DFT results

the gas-phase dissociative ionization e⁻ + AlMe2(SiH3) → AlMe2 + SiH3⁺ + 2 e⁻ was studied in CCSD(T)//ωB97X-D3(BJ) (remark: not checked against measurements), where its thermochemical threshold energy at 0 K equals 11.13 eV.

SrTiO₃ (perovskite) ((110) film at -2% biaxial strain, space group Imm2) was studied in r2SCAN+rVV10 (remark: not checked against measurements), where its effective coordination number of Ti equals 6, its largest displacement of Ti from its ideal site equals 0.02 Å and its largest displacement of O from its ideal site equals 0.21 Å.

Within LAK on r2SCAN geometries, an O atom (bonded to 2 Ga and 1 Zn; 2.49 Å from the defect) at interstitial H (charge -1; as H on metal; nearest metals Ga at 1.5 Å, Ga at 2.5 Å, Zn at 2.8 Å, Ga at 3.3 Å and Ga at 3.4 Å) in amorphous InGaZnO4 of low density (5.53 g/cm³) (remark: such values missed their lab check; a learned potential made the glass; usually not the lowest form at this charge; includes a lasting rearrangement of the glass) is found to have a quadrupole coupling C_Q of ¹⁷O of 4.56 MHz.

outward diffusion of B at the Si-terminated C54-TiSi2(111) surface (axes a < b < c, 1.5 B atoms/nm², from its most stable site up to 2.15 Å deep to that on the surface) was studied in RPBE + harmonic transition-state theory on rescaled rev-vdW-DF2 geometries and vibrations (remark: not checked against measurements; the clean surface is partly reconstructed), where its log10 of the rate constant in s⁻¹ (200 °C) equals 5.4, its log10 of the rate constant in s⁻¹ (300 °C) equals 6.7 and its log10 of the rate constant in s⁻¹ (400 °C) equals 7.7.

Within scalar-relativistic CCSD(T), a pair of neutral P and W atoms in vacuum (lowest-energy state found, with respect to the isolated atoms) (remark: not checked against measurements; lacks spin-orbit coupling, which matters here) is found to have an interaction energy (1.6 Å apart) of 4.215 eV, an interaction energy (1.8 Å apart) of -1.787 eV and an interaction energy (2 Å apart) of -3.716 eV.

Within r²SCAN, Mn_Ga at the (111) CTB in GaAs [F4̄3m] (ortho-twin, in the -1 charge state) is found to have a Bader charge of Mn (on the site nearest the fault plane) of 0.95 e, a distance from Mn to its nearest atom (on the site nearest the fault plane) of 2.491 Å, a Bader charge of Mn (far from the fault) of 0.95 e and a distance from Mn to its nearest atom (far from the fault) of 2.486 Å.

Within r2SCAN+rVV10, a single Mo adatom on Ru(0001) with Ir in a quarter of its top layer (remark: the added element's arrangement is assumed) is found to have a distance to the nearest Ru atom (at its lowest site) of 2.30 Å, a height above the clean surface's outermost atom (at its lowest site) of 1.73 Å, a Bader charge (at its lowest site) of 0.60 e and a magnitude of its Hirshfeld spin moment (at its lowest site) of 0.00 μB.

Hᵢ in MgO [Fm3̄m] (charge 0, spin 1/2, about Td symmetry, nucleus: Mg with 6 O at 2.06 to 2.11 Å, 3.51 Å from the atom with the most spin, mean of 12 alike) was studied in r2SCAN on HSE06 geometries (remark: this charge is never the stable one), where its quadrupole coupling eQVzz/h of ²⁵Mg equals -2.41 MHz and its net spin on the atom (in its Voronoi cell) equals 0.002 electrons.